Formula, Space group, Case, Functional, Result
trigonal Cd₂Hg₂STe₃, P3m1, "neutral missing Hg atom (V_Hg) (next to 3 S and 1 Te), 32-atom simulation cell", DFT (r2SCAN), mean outward shift of the defect site's first shell of neighbours -0.044 Å; largest shift of a host atom 1.231 Å
monoclinic ordered MoS₁.₇₅Te₀.₂₅, Cm, "neutral Te on the S site (Te_S) (site 5 of 7), 24-atom simulation cell", r2SCAN+D3(BJ), mean outward shift of the defect site's first shell of neighbours 0.074 Å; largest shift of a host atom 0.085 Å
monoclinic Zr₂TiGeO₈, P2, "Si-for-Ge substitution (Si_Ge), 1 in every 4 substituted", RS-DDH, computed widest gap near the Fermi level 5.055 eV; computed gap between filled and empty levels 5.055 eV
orthorhombic Li₂S, Pnma, "(010) surface plane, 5.6-Å-thick slab", DFT (r2SCAN), computed smallest direct gap 3.580 eV